We ran HISS on ordered Hf0.25Ti1.75N(010) surface (Imm2) (film thickness 10.4 Å) and found that its D(E) averaged from about 0.2 eV below to about 0.2 eV above EF is 0.330 states/eV per atom. We ran HSE03 on a (101) film of Ta3WRu2 (about 9 Å thick ({310} on the underlying cubic axes), with Pt for the outermost Ru) and found that its D(E) averaged from about 0.2 eV below to about 0.2 eV above EF is 0.625 states/eV per atom.